orthorhombic Ga₂NTa₄(010) surface in Pbam, film 14.7 angstroms in thickness
functional: rev-vdW-DF2
density of states within about 0.2 eV of the Fermi level: 0.529 states/eV per atom

ScTiP in P4/nmm, (001) surface, 14.1 Å film
functional: HSEsol
density of states within about 0.2 eV of the Fermi level: 0.572 states/eV per atom